GFN1-xTB (tight binding) gives MoNbS3Se (space group P3m1, no. 156) (ε_[11-20] = +1.5%, uniaxial) (remark: doubtful: it relaxed to a cell whose proportions differ from the given one's by over 8%) an electronic DOS in a window of about ±0.2 eV centered on the Fermi energy of 0.796 states/eV per atom, a strain-induced change in total energy of 1.452 meV/atom and a longitudinal stress in uniaxial tension (+) or compression (−) of 1.667 GPa.
DFT (LDA) predicts that ZnIr2Zr (space group P4/mmm, no. 123) has an electronic DOS in a window of about ±0.2 eV centered on the Fermi energy of 0.226 states/eV per atom and a mean Fermi velocity ⟨vF⟩ of 5.707 10⁵ m/s.
hybrid DFT (HSE06) gives Ru2Nb5Ta (space group I4/mmm, no. 139) an electronic DOS in a window of about ±0.2 eV centered on the Fermi energy of 0.424 states/eV per atom.
BLYP gives AgNiMg2 (space group Fm-3m, no. 225) an electronic DOS in a window of about ±0.2 eV centered on the Fermi energy of 0.443 states/eV per atom and a mean Fermi velocity ⟨vF⟩ of 7.899 10⁵ m/s.
r²SCAN+SOC gives NbNiTe (space group P3m1, no. 156) (keeping the NiSbTe lattice) an electronic DOS in a window of about ±0.2 eV centered on the Fermi energy of 0.537 states/eV per atom, a maximum atom-resolved spin moment of 0.733 μ_B and a maximum absolute site-resolved orbital moment m_orb of 0.014 μ_B.
r²SCAN+D3(BJ)-ATM+SOC predicts that CuNb3N (space group Pm-3m, no. 221) has an electronic DOS in a window of about ±0.2 eV centered on the Fermi energy of 0.844 states/eV per atom.
N12 predicts that CaAl2SiSn (space group P3m1) (on the lattice of SrAl2SiSn) has an electronic DOS in a window of about ±0.2 eV centered on the Fermi energy of 0.257 states/eV per atom.
DFT (LDA) gives Al2Pt5La (space group I4/mmm, no. 139) an electronic DOS in a window of about ±0.2 eV centered on the Fermi energy of 0.284 states/eV per atom.
DFT (r2SCAN) predicts that IrLa2Te (space group R-3m, no. 166) has an electronic DOS in a window of about ±0.2 eV centered on the Fermi energy of 0.649 states/eV per atom and a mean Fermi velocity ⟨vF⟩ of 4.158 10⁵ m/s.
optB86b-vdW+SOC predicts that AgAlTi2 (space group P4/mmm, no. 123) has an electronic DOS in a window of about ±0.2 eV centered on the Fermi energy of 1.239 states/eV per atom.
DFT (LDA) predicts that WV4Ti (space group F-43m, no. 216) has an electronic DOS in a window of about ±0.2 eV centered on the Fermi energy of 1.412 states/eV per atom.
DFT (PBEsol) predicts that MgCoGe (space group P4/nmm) has an electronic DOS in a window of about ±0.2 eV centered on the Fermi energy of 0.600 states/eV per atom.